First-principles data

At the HSE06 level, lead metaborate (PbB$_2$O$_4$) (P2/c, monoclinic) shows a calculated band gap of 4.72 eV. At the r2SCAN level, the Mg$_2$Ir$_5$BeB$_2$ (3 1 0) surface (P4/mbm, tetragonal) shows a surface energy of 2.33 J/m².